Simulation summary

optPBE-vdW predicts that the (100) surface of CdSnZn2Te4 (C2/m) (13.7 Å film) has a density of states within about 0.2 eV of the Fermi level of 0.169 states/eV per atom.
HSE predicts that MgRh₂Bi₄ (R3̄m) has a density of states within about 0.2 eV of the Fermi level of 0.413 states/eV per atom.
r²SCAN predicts that Pt₃Cu₂ (P4/m) has a density of states within about 0.2 eV of the Fermi level of 0.934 states/eV per atom.
HISS predicts that a (101) slab of Nb₅IrRh₄ (P4/mmm) (5.6 Å thick) has a density of states within about 0.2 eV of the Fermi level of 0.550 states/eV per atom.
r²SCAN predicts that a (001) slab of Ti₂Nb₂C₃ (C2/m) (10.5 Å thick) has a density of states within about 0.2 eV of the Fermi level of 0.595 states/eV per atom.
r2SCAN+SOC predicts that a (010) slab of CaGa₄ (C2/m) (9.1 Å thick) has a density of states within about 0.2 eV of the Fermi level of 0.341 states/eV per atom.
r²SCAN gives a (110) slab of MoCu₅ (P4/mmm) (9.0 Å thick) (remark: doubtful) a density of states within about 0.2 eV of the Fermi level of 0.459 states/eV per atom.
DFT-LDA predicts that a (100) slab of Rb₃O₄F (I4/mmm) (10.1 Å thick) has a density of states within about 0.2 eV of the Fermi level of 1.536 states/eV per atom.